Simulation summary

reaction B2* → 2 B* on Si-terminated C54-TiSi2(111) | optB88-vdW//rev-vdW-DF2 (remark: not checked against measurements; the surface itself rearranges) | reaction energy for separately adsorbed reactants and products: 0.17 eV
gas-phase dissociative electron attachment e⁻ + SnCl2(SMe2) → SnCl(SMe2)⁻ (as loosely held pieces) + Cl | PBE0-D3(BJ)//ωB97X-D3(BJ) (remark: not checked against measurements) | thermodynamic threshold energy at 0 K: 3.12 eV
the reaction SiH3SiH2SiH2* → SiH3SiH2* + SiH2* on Sc/Si-terminated ScSi(010) (axes c < a < b) | optB88-vdW//rev-vdW-DF2 (remark: not checked against measurements; the program warned about an electronic state) | reaction energy for separately adsorbed reactants and products: -0.43 eV
W monovacancy in a freestanding 2H-phase WS2 monolayer | rev-vdW-DF2 (remark: depends on the cell's size; not checked against measurements) | neutral defect formation energy referenced to bcc W: 6.47 eV | neutral defect formation energy (W-rich): 6.47 eV | neutral defect formation energy (S-rich): 3.98 eV
pristine Ta(110), O atom (in OH; bonded to H, and to 3 Ta of the surface) of reacted acetic acid (split into C2H3O (on Ta) and OH (on Ta)), coverage = 0.81/nm2 | r2SCAN on r2SCAN+rVV10 geometries (remark: other products may be lower) | ground-state Bader charge of O: -1.38 e | Bader atomic charge q(O) in the core-hole final state, hole charge counted: -0.95 e | Bader electron gain ΔN of the adsorbate in response to core ionization (overestimates the transferred charge): 0.45
atomic C adsorbed on Al-terminated θ-CuAl2(001) precovered with 10.9 O per nm², slab cell with a surface area of 1.46 nm² | rev-vdW-DF2 (remark: the surface itself rearranges; the layer rearranges into a higher form than its reference, and a lower one may exist; the layer has a lower arrangement that the search missed; may include a further rebuilding of the surface) | smallest bond length between C of the adsorbate and Al of the surface: 1.88 Å | smallest bond length between C of the adsorbate and Cu of the surface: 2.21 Å
amorphous HfO2 surface bearing 6.7 OH groups per nm², reaction OH* + SiMe3(NHSiMe3) → hmds* + H2O (SiMe3(NHSiMe3) = hexamethyldisilazane), in-plane cell area 1.19 nm² | HSE06-D3(BJ)//r2SCAN+rVV10 (remark: not checked against measurements; one patch of a glass that a learned potential made) | reaction energy with the products still adsorbed, referenced to the separated reactants: -0.39 eV | reaction energy including product desorption, relative to the separated reactants: 0.53 eV | E(separated products) − E(separated reactants), with the surface annealed: 0.22 eV | desorption energy of the gaseous by-product: 0.92 eV
the aqueous cleavage of the Si-O bond of SiF3-OPO(OH)2 (a cluster model of phosphosilicate glass) by water (helped by H3PO4), 3 further explicit waters, etchant at 1 mol/L, associative path | r2SCAN-D4/SMD//B3LYP-D4 (remark: this method missed its lab check) | maximum Gibbs energy rise from the reactants or any minimum to a later transition state at 25 °C: 21.6 kJ mol⁻¹ | base-10 logarithm of the per-bond Eyring rate in s⁻¹ at 25 °C and an etchant concentration of 1 mol L⁻¹: 9.0
cleavage of a bond to I in SiIOCH(CH2N(CH3)2)(CH3)* forming SiOCH(CH2N(CH3)2)(CH3)* and I* on NiSi(111) terminated by a mixed Ni/Si layer | optB88-vdW//rev-vdW-DF2 (remark: the same calculation in rev-vdW-DF2 missed its lab check) | intrinsic activation energy of the surface step, from the adsorbed reactant: 0.04 eV
amorphous InGaZnO4 (cooled at 3 K/ps), Zn atom (bonded to 4 O; 3.77 Å from the defect) at interstitial H (charge -1; as H on metal; nearest metals Ga at 1.7 Å, Zn at 1.9 Å, Ga at 2.4 Å, Ga at 2.6 Å and Ga at 3.2 Å) | r2SCAN meta-GGA (remark: not checked against measurements; a learned potential made the glass; usually not the lowest form at this charge; without the cell's charged background, about 0.2 eV higher per unit of positive charge; with the core hole its sign may differ) | Zn 1s binding energy shift without final-state effects, relative to the Zn average in the defect-free film: -0.07 eV | initial-state ΔBE(Zn 1s) vs. the same atom without the defect: -0.32 eV
antimony adatom on free-standing monolayer hexagonal BN | r2SCAN+rVV10+SOC (remark: such values missed their lab check) | (+1/0) defect level above the top of the valence band: 0.08 eV | vacuum-aligned ε(+1/0): -5.96 eV | (0/-1) defect level above the top of the valence band: 4.21 eV | vacuum-aligned ε(0/-1): -1.83 eV
zinc(II) oxide in P6_3mc, I3 (T2) stacking fault on (0001) | r2SCAN meta-GGA | expansion normal to the fault plane: 0.024 Å | electron potential-energy step across the fault, towards the cation face: -0.164 eV
amorphous solid Ir80N20, liquid-quenched | DFT (PBEsol) (remark: some light atoms bonded to each other; a learned potential made the glass) | DOS at the Fermi level: 0.88 states/(eV atom)
Al-substituted polar orthorhombic ZrO2 with Al on 6.25% of cation sites, having compensating vacancies on 1.56% and uncompensated vacancies on 3.12% of its O sites, zero external stress, single Zr30Al2O61 SQS cell, lowest-lying free (unconstrained) switching path found, 32-f.u. cell | HSE06 on r2SCAN+rVV10 geometries (remark: the saddle is unconfirmed) | computed energy gap (at the transition state): 2.33 eV
the reaction Mo(C6H6)2* → Mo(cyclo[CCHCHCHCHCH])(C6H6)* + H* on Mo(110) | harmonic transition-state theory on optB88-vdW//rev-vdW-DF2 (remark: the same calculation in rev-vdW-DF2 missed its lab check on barriers) | log10 k_fwd (s⁻¹) at 200 °C: 7.4 | log10 k_fwd (s⁻¹) at 300 °C: 8.5 | log10 k_fwd (s⁻¹) at 400 °C: 9.2 | log10 of the reverse rate constant in s⁻¹ at 300 °C, per site at unit coverages: -22.5 | log10 of the probability of reaction per surface impingement from the gas at 300 °C: 0.0
zirconium mononitride in Fm-3m, nickel diffusion by exchange with a vacancy, occupying the N lattice site, associated with a missing N atom | RPBE on r2SCAN geometries (remark: the same calculation in r2SCAN missed its lab check) | E_a for diffusion at constant c_v: 2.75 eV
Ga2O3 with an amorphous structure, Ga atom (bonded to 5 O; 3.71 Å from the defect) at an O vacancy holding one H (charge -1; as H on metal; the missing O was bonded to 4 Ga; nearest metals Ga at 1.2 Å, Ga at 1.5 Å, Ga at 3.2 Å, Ga at 3.4 Å and Ga at 3.4 Å) | r2SCAN meta-GGA (remark: not checked against measurements; a learned potential made the glass; metals trap two of the electrons, and in HSE06 such forms are almost never as stable as charge +1; without the cell's charged background, about 0.2 eV higher per unit of positive charge; with the core hole its sign may differ) | Ga 1s binding energy shift without final-state effects, relative to the Ga average in the defect-free film: -0.50 eV | initial-state ΔBE(Ga 1s) vs. the same atom without the defect: -0.30 eV
the gas-phase reaction ZrCl4 + H2S → ZrCl3(SH) + HCl | PBE0-D3(BJ) (remark: not checked against measurements) | reaction enthalpy at 298 K: 62.1 kJ mol⁻¹ | ΔS of reaction at T = 298 K and p = 1 bar: 19 J/(mol K)
a single Rh adatom at an A step (with a square microfacet) of Cu(111) | transition-state theory on r2SCAN+rVV10 (remark: this method missed its lab check on barriers; the adatom is metastable, as it's lower once it enters or rearranges the surface; only a scale, as the barrier is under 3 kT) | per-path rate constant for adatom hopping on the terrace at 25 °C: 1.6e+11 s⁻¹ | per-path rate constant for adatom hopping on the terrace at 100 °C: 2.7e+11 s⁻¹ | per-path rate constant for adatom hopping on the terrace at 250 °C: 4.9e+11 s⁻¹ | per-path rate constant for adatom hopping on the terrace at 400 °C: 6.9e+11 s⁻¹
free pair of neutral technetium and cadmium atoms, lowest-energy electronic solution found, vs. two non-interacting atoms | scalar-relativistic PBE0 (remark: not checked against measurements) | potential energy of interaction with the atoms 0.35 Å apart: 8220.1 eV | potential energy of interaction with the atoms 0.4 Å apart: 5633.2 eV | potential energy of interaction with the atoms 0.45 Å apart: 4016.4 eV | potential energy of interaction with the atoms 0.5 Å apart: 2967.2 eV | potential energy of interaction with the atoms 0.6 Å apart: 1700.8 eV | potential energy of interaction with the atoms 0.7 Å apart: 989.5 eV
gas-phase reaction Al(Me-amd)3 → Al(Me-amd)2 + Me-amd, Me-amd: N,N'-dimethylacetamidinato | r2SCAN-D4//PBE0-D3(BJ) (remark: not checked against measurements) | bond dissociation enthalpy (BDE) at 298 K: 429.7 kJ mol⁻¹
zirconium in P6_3/mmc, I1 stacking fault on (0001), 3% out-of-plane tensile strain, with work against the resulting constant stress counted in the energy | PBEsol on r2SCAN geometries (remark: not checked against measurements) | fault energy per unit area: 147 mJ/m²
decomposition of adsorbed OH to H and O adatoms on the Si-terminated (10-11) face of hexagonal-phase MoSi2 | rev-vdW-DF2 (remark: this method missed its lab check) | intrinsic activation energy of the surface step, from the adsorbed reactant: 0.86 eV
perovskite SrTiO3 supercell of 8 formula units with 2 Ti replaced by Al and 1 O removed, lowest arrangement found, stress-free, space group Amm2, pseudocubic axes a ≤ b ≤ c, single domain at 0 K and fixed strain | DFT-LDA (remark: the same calculation in r2SCAN+rVV10 missed its lab check; the cell is polar, so this may be a frozen ferroelectric's response; omits the quantum motion that keeps real SrTiO3 non-polar) | effective k value along c over ±1 MV/cm: 138 | induced polarization along c at 1 MV/cm: 12.15 μC/cm² | W_st (1 MV/cm, E ∥ c): 4.79 J/cm³
gas-phase dissociative electron attachment e⁻ + TeMe(NHMe) → Te(NHMe) + CH3⁻ | ωB97M-V//ωB97X-D3(BJ) (remark: not checked against measurements) | thermodynamic threshold energy at 0 K: 2.07 eV
Al0.75Sc0.25N with 8.33% cation-site Y doping in the layered-hexagonal (h-BN-type) phase, layers held planar, +2% biaxial strain relative to the wurtzite phase's (0001) plane, one Al32Sc12Y4N48 SQS cell | HSE06 on r2SCAN+rVV10 geometries (remark: this method missed its lab check) | computed energy gap (counting any defect levels): 2.59 eV
the gas-phase ligand exchange TiF4 + SiH2I2 → TiF3I + SiH2FI | ωB97X-D3(BJ) | molar reaction entropy Δ_rS at T = 298 K and p = 1 bar: 18.0 J/(mol K) | ZPE correction to ΔH_rxn: 1.4 kJ mol⁻¹
Al(CH3)I2 on the mixed aluminum/scandium-terminated Al3Sc (111) surface | rev-vdW-DF2 (remark: this method missed its lab check on binding energies) | adsorption free energy in the harmonic approximation at 200 °C and 10 Pa: -0.87 eV | adsorption free energy in the harmonic approximation at 300 °C and 10 Pa: -0.60 eV | adsorption free energy in the harmonic approximation at 400 °C and 10 Pa: -0.34 eV
bare (101) surface of anatase TiO2, ordered monolayer of the thiol C4H10S (R-SH → RS* + H*, R = butyl, H* on a surface anion) | r2SCAN+rVV10 on rev-vdW-DF2 geometries (remark: this kind of calculation missed its lab check; at one density or more, protons moved, so the layer isn't quite the equation's product) | most stable coverage by energy per molecule (among 2.58, 3.45 and 5.17): 2.58 molecules/nm²
SrGaSn in P63/mmc, r2SCAN structure | DFT (PBEsol) | ρλ along the a axis at constant λ: 73.7 ×10⁻¹⁶ Ω m² | c-axis ρ₀λ figure of merit in the constant-mean-free-path approximation: 39.6 ×10⁻¹⁶ Ω m² | ρ×λ figure of merit (constant mean free path, from the isotropic average of the conductivity tensor): 57.3 ×10⁻¹⁶ Ω m²
aqueous cleavage of the Si-O bond of Si(OH)F2-OSiH3 (a cluster model of SiO2) by water (helped by acetic acid), microsolvated by 3 extra waters, 1 mol/L etchant, associative route | ωB97M-V/C-PCM//B3LYP-D4 (remark: this method missed its lab check) | ΔG of the reactant complex vs. separated reactants (25 °C): 19.6 kJ mol⁻¹ | activation free energy from the separated reactants to the first transition state (Si–O bond formation) at 25 °C: 35.4 kJ mol⁻¹ | ΔG for forming the first intermediate, an adduct, from the separate reactants at 25 °C: 22.3 kJ mol⁻¹ | relative Gibbs energy of TS2 (2 H transfers, 25 °C, separated reactants = 0): 47.5 kJ mol⁻¹ | ΔG of the second intermediate vs. separated reactants (adduct, 25 °C): 43.6 kJ mol⁻¹ | ΔG(TS3, H transfer) vs. separated reactants at 25 °C: 43.5 kJ mol⁻¹
(20-21) twin–matrix interface in MoP (structure type WC) | PBEsol + Landauer transport (remark: the same calculation in r2SCAN missed its lab check on pure metals' clean boundaries) | specific resistance: 1.63 fΩ m² | average reflection probability R: 51.5 % | areal Landauer conductance: 0.3163 ×10¹⁵ S/m²